| Formula | System | Theory | Remark | Result |
|---|---|---|---|---|
| a shorted capacitor of polar (Pca21) HfO2 (001) between Ti-ended TiN(111) electrodes | 8 cation planes thick, rock-salt TiN strained to fit the film, abrupt single-domain model, polarization counted from cubic fluorite, with 1 O added for each outermost cation at its top interface, polarized away from the top interface, planes counted from the interface that the polarization points away from | r2SCAN+rVV10 | not checked against measurements | mean net Bader charge on the cations of cation layer 7 2.64 e; mean net Bader charge on the cations of cation layer 8 1.91 e |
| MFM capacitor at 0 V (ferroelectric: tetragonal P4mm BaTiO3 (001), both electrodes: Pt (001)) | thickness 17 cation planes, BaO termination, fcc Pt electrodes matched to the film, ideal abrupt single-domain, top-interface outermost cation layer fully replaced by La, P away from the top interface, planes counted from the top interface (the one P points away from) | r2SCAN+rVV10 | not checked against measurements | mean net Bader charge on the cations of cation layer 7 1.56 e; mean net Bader charge on the cations of cation layer 8 2.28 e; mean net Bader charge on the cations of cation layer 9 1.56 e; mean net Bader charge on the cations of cation layer 10 2.29 e; mean net Bader charge on the cations of cation layer 11 1.56 e; mean net Bader charge on the cations of cation layer 12 2.28 e |
| Pt(111)/w-AlN(0001)/Pt(111) capacitor in short circuit | 8 cation planes thick, fcc Pt strained to fit the film, abrupt single-domain model, with 1/3 N removed and 1/3 O added for each outermost cation at its top interface, polarized toward the top interface, planes counted from the interface that the polarization points away from | r2SCAN+rVV10 | not checked against measurements; an electrode reconstructed | mean net Bader charge on the cations of cation layer 7 2.40 e; mean net Bader charge on the cations of cation layer 8 2.35 e |
| a shorted capacitor of tetragonal (P4mm) PbTiO3 (001) between Ag(001) electrodes | 16 cation planes thick, ending in TiO2 below and PbO above, fcc Ag strained to fit the film, abrupt single-domain model, polarized toward the top interface, planes counted from the interface that the polarization points away from | r2SCAN+rVV10 | not checked against measurements; the electrode is strained by up to 5.0% | mean net Bader charge on the cations of cation layer 7 2.30 e; mean net Bader charge on the cations of cation layer 8 1.43 e; mean net Bader charge on the cations of cation layer 9 2.30 e; mean net Bader charge on the cations of cation layer 10 1.43 e; mean net Bader charge on the cations of cation layer 11 2.30 e; mean net Bader charge on the cations of cation layer 12 1.43 e |
| a shorted capacitor of polar (Pca21) Hf0.5Zr0.5O2 (001) between Si-ended CoSi2(001) electrodes | 8 cation planes thick, ordered alloy, fluorite-type CoSi2 strained to fit the film, abrupt single-domain model, polarization counted from cubic fluorite, with 1/2 O removed for each outermost cation at its top interface, polarized away from the top interface, planes counted from the interface that the polarization points away from | r2SCAN+rVV10 | not checked against measurements; the electrode is strained by up to 5.1% | mean net Bader charge on the cations of cation layer 7 2.66 e; mean net Bader charge on the cations of cation layer 8 2.31 e |